According to vdW-DF3-opt1, Ba2Y2AgAuSe2Te4 (space group #38) has a hole mass (harmonic mean over directions) of 0.280 m_e.
At the WC level, K2HfH6 (space group P-62m) shows a hole mass (harmonic mean over directions) of 2.517 m_e.